DFT results

[GFN1-xTB (tight binding)] WMoSe4 [P-3m1], +1.5% biaxial strain in the (0001) plane, other dimensions held: strain energy = 4.779 meV per atom, average in-plane stress (tensile positive) = 2.552 GPa
[MEAM (force field)] tetragonal Fe2Mn [I4/mmm], uniaxially strained by -4.5% along [110]: strain energy = 1.893 meV per atom, uniaxial stress (tension positive) = -0.574 GPa
[rigid-ion Morse (force field)] orthorhombic MgZnGeO4 [Imma], uniaxially strained by -2% along [100]: strain energy = 3.695 meV per atom, uniaxial stress (tension positive) = -5.797 GPa
[PET-OMat-S (machine-learned potential)] RuCo4Si10 [R-3m], -1.5% uniaxial strain along [0001]: strain energy = 1.719 meV per atom, uniaxial stress (tension positive) = -2.781 GPa
[PBE] InAlAsSb [Pmm2], -0.75% biaxial strain in the (100) plane: strain energy = 1.015 meV per atom, average in-plane stress (tensile positive) = -0.750 GPa
[r²SCAN] monoclinic SnGeSi10 [Cm], biaxially strained by -3% in the (100) plane (remark: doubtful): strain energy = 26.87 meV per atom
[PET-OMat-S (machine-learned potential)] ordered GaSe0.5S0.5, isolated sheet, under an in-plane biaxial strain of -2%: strain energy = 7.326 meV per atom, average in-plane stress (tensile positive) = -2.042 N/m
[PET-OMAD-S+D3(BJ) (machine-learned potential)] gamma-tellurium dioxide, uniaxially strained by +0.8% along [100] (remark: doubtful: it relaxed to a cell whose proportions differ from the given one's by over 8%): strain energy = 0.603 meV per atom, uniaxial stress (tension positive) = 1.723 GPa